First-principles data

Crystal, System, Functional, Remark, "BM shift (undoped host, RBA, same electron density n) [eV]", "m*_opt (undoped host, rigid bands, same electron concentration) [m_0]", Unscreened plasma energy of the undoped host in the rigid-band approximation at the same electron concentration [eV]
ZnTe (F-43m) with Br on 6.25% of the Te sites (1.1×10²¹ cm⁻³), "periodic array of neutral dopants, at the undoped r2SCAN+rVV10 lattice, no spin-orbit coupling", DFT-r2SCAN, the same calculation in HSE06 missed its lab check, 0.777, 0.283, 2.33